Calculated properties

We ran HSE on ZnGaAlAs2S [Pmn21, no. 31] and found that its net magnetic moment μ is 0.0 μB/atom.
When Pd2InF7 [P-1, no. 2] is calculated with r²SCAN, the net magnetic moment μ is 0.0 μB/atom.
When NiTeSe5 [P1, no. 1] is calculated with r2SCAN+rVV10, the net magnetic moment μ is 0.0 μB/atom.
We ran GGA-PBEsol on TiNb3VTe2Se6 [P63/mmc, no. 194] (remark: the magnetic order is undecided) and found that its net magnetic moment μ is 0.0 μB/atom.
We ran r²SCAN on Ga2MoO6 [P-31m, no. 162] and found that its net magnetic moment μ is 0.0 μB/atom.
When B1 AgBr is calculated with r²SCAN, the net magnetic moment μ is 0.0 μB/atom.
When Y2VTe5 [P-1, no. 2] is calculated with r2SCAN+rVV10 (remark: the magnetic order is undecided), the net magnetic moment μ is 0.3 μB/atom.
We ran r2SCAN+U on Cu3Al2O6 [C2/m] and found that its net magnetic moment μ is 0.0 μB/atom.
We ran r²SCAN on TlIn5S8 [C2/m] and found that its net magnetic moment μ is 0.0 μB/atom.
When CoSnGe [P21, no. 4] is calculated with r²SCAN, the net magnetic moment μ is 0.0 μB/atom.
When VWCr2 [P-3m1, no. 164] is calculated with r²SCAN, the net magnetic moment μ is 0.0 μB/atom.
When V-phase Sc2AlSi2 is calculated with r²SCAN, the net magnetic moment μ is 0.0 μB/atom.
When NiGe3 [Cmce] is calculated with r²SCAN, the net magnetic moment μ is 0.0 μB/atom.
We ran r2SCAN+U on Zn3VO5 [Pmn21] (remark: the magnetic order is undecided) and found that its net magnetic moment μ is 0.0 μB/atom.
When CdTiN2 [Pna21, no. 33] is calculated with r²SCAN, the net magnetic moment μ is 0.0 μB/atom.
We ran r2SCAN+rVV10 on SnSiF [R-3m, no. 166] and found that its net magnetic moment μ is 0.0 μB/atom.
We ran r2SCAN+U on CoNbF6 [Pc] and found that its net magnetic moment μ is 0.0 μB/atom.
When RuWO6 [P2] is calculated with r2SCAN+rVV10, the net magnetic moment μ is 0.0 μB/atom.
We ran r2SCAN+U on BaZnFeF7 [P21/c] (remark: the magnetic order is undecided) and found that its net magnetic moment μ is 0.0 μB/atom.
We ran r²SCAN on Cu3GaSe3 [Cm, no. 8] and found that its net magnetic moment μ is 0.0 μB/atom.
We ran GGA-PBEsol on Nb2Fe [P42/mnm, no. 136] and found that its net magnetic moment μ is 0.0 μB/atom.
When Ra5Pb2Te4 [I4/mmm, no. 139] is calculated with optB86b-vdW, the net magnetic moment μ is 0.0 μB/atom.
We ran GGA-PBEsol on Ti3VRu4Os4Ge4 [P-43m, no. 215] and found that its net magnetic moment μ is 0.1 μB/atom.
We ran r²SCAN on Ti2VGa [P4/mmm] and found that its net magnetic moment μ is 0.4 μB/atom.